DFT results

1. amorphous InGaZnO4 of low density (5.24 g/cm³), O atom (bonded to 1 In and 3 Zn; 2.84 Å from the defect) at an O vacancy (charge 0; the missing O was bonded to 1 Ga and 2 Zn; nearest metals Ga at 1.4 Å, Zn at 1.6 Å, Zn at 2.4 Å, Zn at 3.2 Å and In at 3.5 Å): DFT (r2SCAN) (remark: not checked against measurements; a learned potential made the glass; with the core hole its sign may differ) initial-state O 1s binding-energy shift (relative to its element's mean in the defect-free film) 0.05 eV, initial-state O 1s binding-energy shift (relative to the same atom without the defect) -0.12 eV